Compound & Symmetry & Theory & Remark & Magnetic moment per atom [μ_B/atom] \\
\hline
Ba$_2$Nb$_2$O$_7$ & C2/m, No. 12 & r²SCAN & - & 0.0 \\
Ge4Sb2Te7 & R-3m & r2SCAN+rVV10 & - & 0.0 \\
Ba3Ga4O9 & P-1 & HSE06+D3 & - & 0.0 \\
LaAgSb$_2$ & P4/nmm, No. 129 & r²SCAN & - & 0.0 \\
AlSiS & R-3m, No. 166 & HSE & - & 0.0 \\
NiAs-type ZrTe & - & r2SCAN+D4 & - & 0.0 \\
LaNi4Cu & P-6m2 & r²SCAN & - & 0.2 \\
Sr$_{16}$Sc$_{31}$InO$_{64}$ & Cm, No. 8 & r²SCAN & - & 0.0 \\
Ca$_3$WO$_6$ & P2$_1$/c, No. 14 & HSE & - & 0.0 \\
Th$_5$GeSe$_4$ & Immm, No. 71 & r²SCAN & - & 0.0 \\
BaPr$_2$NiO$_5$ & Immm, No. 71 & r2SCAN+U & 4f moments left out & 0.0 \\
TaPt2Cu & Pmmn & r²SCAN & - & 0.0 \\
NbRhGe & Pnma, No. 62 & r²SCAN & - & 0.0 \\
KIn$_2$Ga$_2$ & I4/mmm, No. 139 & r2SCAN+rVV10 & - & 0.0 \\
GdAu$_2$In & Fm-3m, No. 225 & r²SCAN & the magnetic order is undecided & 0.0 \\
SrSc$_4$Si$_5$O$_{17}$ & P2$_1$/m, No. 11 & r²SCAN & - & 0.0 \\